Computed values

[r2SCAN meta-GGA] LiO3 in Imm2 (remark: without LO-TO splitting): highest optical phonon frequency at Γ = 1103 1/cm
[r²SCANh] Ti2PoO6 in C2 (remark: without LO-TO splitting): highest optical phonon frequency at Γ = 754 1/cm
[r²SCANh] MgGa(CN2)2(OH) in Cc (remark: without LO-TO splitting): highest optical phonon frequency at Γ = 3771 1/cm
[r²SCANh] YTiTaO6 in P2/m (remark: without LO-TO splitting): highest optical phonon frequency at Γ = 787 1/cm
[r2SCAN meta-GGA] Zn2ZrTiN4 in Pmc21 (remark: without LO-TO splitting): highest optical phonon frequency at Γ = 751 1/cm
[r²SCANh] Mg2Ti3O8 in C2/m (remark: without LO-TO splitting): highest optical phonon frequency at Γ = 733 1/cm
[r²SCANh] CdZnSi2P4 in I-4 (remark: without LO-TO splitting): highest optical phonon frequency at Γ = 496 1/cm
[PBE0] BaSr7Ga4Nb4O24 in P-43m (remark: without LO-TO splitting): highest optical phonon frequency at Γ = 859 1/cm
[PBE0] LaZrSbO6 in P312 (remark: without LO-TO splitting): highest optical phonon frequency at Γ = 675 1/cm
[PBE0] Ba2SiO3(CN2) in P-62m (remark: without LO-TO splitting): highest optical phonon frequency at Γ = 2130 1/cm
[r²SCANh] LaScNb6O12 in P-31m (remark: without LO-TO splitting): highest optical phonon frequency at Γ = 723 1/cm
[r²SCANh] CaTaNbO6 in P3 (remark: without LO-TO splitting): highest optical phonon frequency at Γ = 786 1/cm